{"formula": "Rb16Hg7TiF32", "sg": "P4/mmm", "case": "(201) surface", "xc": "r2SCAN meta-GGA", "remark": "perhaps lowered by a distortion", "surface energy [J/m²]": 0.14}
{"formula": "Pd2CuIn(100) surface", "sg": "I4/mmm, no. 139", "xc": "r2SCAN meta-GGA", "surface energy [J/m²]": 1.42}
{"formula": "Sr3NiPtO6", "sg": "R-3c", "case": "(11-20) surface", "xc": "r2SCAN meta-GGA", "surface energy [J/m²]": 1.07}
{"formula": "Tl2Ag2GeTe4", "sg": "Ibam", "case": "(112) surface", "xc": "r²SCAN+rVV10", "surface energy [J/m²]": 0.35}
{"formula": "SrAl2O4", "sg": "P21", "case": "(10-2) surface", "xc": "r²SCAN+rVV10", "surface energy [J/m²]": 1.58}
{"formula": "Ho2Rh3Si5(211) surface", "sg": "Ibam, no. 72", "xc": "r2SCAN meta-GGA", "surface energy [J/m²]": 1.58}
{"formula": "In2AlN3(102) surface", "sg": "I-4m2, no. 119", "xc": "r²SCAN+rVV10", "remark": "may be polar", "surface energy [J/m²]": 2.43}
{"formula": "LiMgPtAl", "sg": "F-43m", "case": "(210) surface", "xc": "GGA-PBEsol", "surface energy [J/m²]": 1.34}